First-principles data

- ZrCaCs2O4 [Pbcm], treated as non-magnetic: r²SCAN+rVV10 formation energy -2.79 eV atom⁻¹
- Co8TlLi7C32O32 [R3m]: DFT-HSE06 theoretical SOC-corrected band gap 3.80 eV
- Ga5Ir2Sc5(130) surface [Immm]: DFT-r2SCAN (remark: on (130), nearest to Ga) r2SCAN dissociative adsorption energy of H2 (adjacent fragments) -0.68 eV
- PdRuFe6(001) surface [P4mm], slab: large: RPBE energy of nitrogen adsorption with the revised Perdew–Burke–Ernzerhof (RPBE) functional -0.68 eV, energy of oxygen adsorption with the revised Perdew–Burke–Ernzerhof (RPBE) functional 0.01 eV, difference in energy of adsorption (N minus O) at the GGA-RPBE level -0.69 eV
- Ta3NaN4 [Pnnm], treated as non-magnetic: DFT-r2SCAN density ρ 12.23 g/cm3, cohesive energy Ec 6.72 eV atom⁻¹, DOS(EF) 0.06 per eV per atom
- Zr5Al3C [P63/mcm], (20-21) surface: DFT-r2SCAN surface energy σ 1.96 J/m^2
- BaSrZrNbO6 [F-43m]: DFT-r2SCAN compression modulus 175 GPa
- Ir3YLa5(001) surface [Cm], slab: large: RPBE energy of oxygen adsorption with the revised Perdew–Burke–Ernzerhof (RPBE) functional -1.97 eV, energy of adsorption of OH (GGA-RPBE) -1.60 eV, RPBE adsorption energy of O relative to that of OH -0.38 eV